At the HSEsol level, AlNd3S6 (#36) shows a volume of 24 Å³ per atom.